compound  space group  case  theory  remark  result
AgTi3Se6  R-3, no. 148  -  r²SCAN  -  mass density 5.40 g/cc; formation energy ΔE_cp relative to the most competing phases 21 meV/atom; atomization energy per atom 4.36 eV atom⁻¹; total density of states (TDOS) at E_F 0.45 per eV per atom
SmBi3S6  P21/m, no. 11  (100) slab  r2SCAN+rVV10  -  surface energy γ 0.45 J m-2
SrAu2SiSe4  C2221, no. 20  -  r2SCAN+rVV10  -  E_f -0.79 eV atom⁻¹
La8Co3  R-3, no. 148  -  r²SCAN  the magnetic order is undecided  net magnetization 0.06 Bohr magnetons per atom
Al2GeS  I-42d, no. 122  -  r2SCAN+rVV10  -  mass density 3.03 g/cc; formation energy ΔE_cp relative to the most competing phases 47 meV/atom; atomization energy per atom 4.16 eV atom⁻¹
K2SnBi  Pbcm, no. 57  -  r²SCAN  -  majority-minus-minority spin polarisation of the current 0.00 %; smallest principal plasma frequency 0.56 eV; highest Drude plasma frequency along any direction 3.61 eV; resistivity–MFP product 81.5 10⁻¹⁶ Ω m²; ρλ along the best axis 32.8 10⁻¹⁶ Ω m²; worst-axis ρλ product 397.7 10⁻¹⁶ Ω m²
BaGa2SiS6  P1, no. 1  temperature: 300, mass of: Si, mass: 72.6  Boltzmann equation in the hybrid HSE06, with Si's mass set to 72.6  -  HSE06 Boltzmann-transport mean phonon thermal conductivity at room temperature with mass substitution on one element 0.84 W/(m·K); largest principal value of the HSE06 BTE lattice thermal conductivity tensor at room temperature after mass substitution on one element 0.94 W/(m·K); HSE06 Boltzmann-transport lattice thermal conductivity κ_l along the poorest-conducting direction at room temperature after mass substitution on one element 0.76 W/(m·K); κ_L,max/κ_L,min at room temperature (HSE06 phonon BTE, mass of one element altered) 1.24; average κ_L without isotope scattering at room temperature (HSE06 BTE, one element's mass modified) 0.86 W/(m·K); mean frequency-normalised phonon broadening at room temperature from HSE06 Boltzmann transport with one element's atomic mass artificially changed 2.80 %
ZnAlAsSe  R3m, no. 160  -  HSE06  -  BTE-calculated κ_latt in the direction of easiest heat flow at room temperature (DFT-HSE06) 18.97 W/(m·K)